Calculated properties

With LAK on r2SCAN geometries, we obtain for an O atom (bonded to 3 Ga; 2.29 Å from the defect) at interstitial H (charge -1; as a hydroxyl; nearest metals Ga at 2.4 Å, Ga at 2.5 Å, Ga at 2.8 Å, Ga at 3.0 Å and Ga at 3.0 Å) in Ga2O3 in the amorphous state (remark: such values missed their lab check; a learned potential made the glass; metals trap two of the electrons; includes a lasting rearrangement of the glass) a quadrupole coupling C_Q of ¹⁷O of 5.65 MHz.

Calculations on Mn_i in alpha-Al2O3 [#167] (most stable configuration on the diffusion path) with PBEsol (remark: a rival form or path lies close; not checked against measurements) yield a relaxation volume (charge +1, Fermi level at the valence band top) of 9.2 Å³ and a relaxation volume (charge +1, Fermi level at the conduction band bottom) of 17.4 Å³.

With r2SCAN+rVV10//rev-vdW-DF2, we obtain for Al(C2H5)3* on acac-precovered Al3Sc(111) (mixed Al–Sc termination, 2.5 acac ligands/nm²) (2.03 nm² cell, acac: acetylacetonate) (remark: the same calculation in rev-vdW-DF2 missed its lab check on clean surfaces; the clean surface's cell may differ in width) a change in adsorption energy from the clean surface (positive if weaker) of 0.16 eV.

Calculations on the reaction O-H* + InEt3 → O-InEt2* + C2H6 (first ligand exchange) on amorphous InGaZnO4 with 6.9 OH per nm² (1.16 nm² cell) with HSE06-D3(BJ)//r2SCAN+rVV10 (remark: one patch of a glass that a learned potential made) yield a lowest unoccupied level of the slab (after the step, with any gaseous product gone, relative to vacuum) of -3.52 eV.

With harmonic transition-state theory on rev-vdW-DF2, we obtain for the reaction Rh(cyclo[CCH2CH2CHCHCH2CH2CH])(acac)* → Rh(acac)* + cyclo[CCH2CH2CHCHCH2CH2CH]* on Rh(100) (acac: acetylacetonate) (remark: this method missed its lab check on barriers; a much lower path may exist; DFT didn't follow the whole path) a log10 of the forward rate constant in s⁻¹ (200 °C) of -0.7, a log10 of the forward rate constant in s⁻¹ (300 °C) of 1.9, a log10 of the forward rate constant in s⁻¹ (400 °C) of 3.7 and a log10 of the backward rate constant in s⁻¹ (300 °C, per site at unit coverages) of 3.3.

With binary-encounter-Bethe (BEB) theory on G0W0 levels//ωB97X-D3(BJ), we obtain for gaseous SnMe(OMe) (name: methoxo(methyl)tin) (remark: this method missed its lab check) a peak total electron-impact ionization cross section of 12.7 Å².

With PBEsol on HSE06 geometries, we obtain for the Ge_Al-Mg_Al associate in w-AlN (charge +1, spin 1/2, about Cs symmetry, nucleus: Al with 4 N at 1.89 Å, 2.86 Å from the atom with the most spin) (remark: the isotropic part lacks core polarization) an isotropic ²⁷Al hyperfine coupling a of 4.01 MHz and an axial ²⁷Al hyperfine coupling b (A∥ = a + 2b) of 0.31 MHz.

With PBEsol, we obtain for Ti_i in zircon-type HfSiO4 (most stable configuration on the diffusion path) (remark: depends on the cell's size; a rival form or path lies close; not checked against measurements) a lowest principal value of the elastic dipole (positive if it expands the crystal) (charge +4, Fermi level at the valence band top) of 14.4 eV, a middle principal value of the elastic dipole (positive if it expands the crystal) (charge +4, Fermi level at the valence band top) of 22.0 eV and a highest principal value of the elastic dipole (positive if it expands the crystal) (charge +4, Fermi level at the valence band top) of 26.0 eV.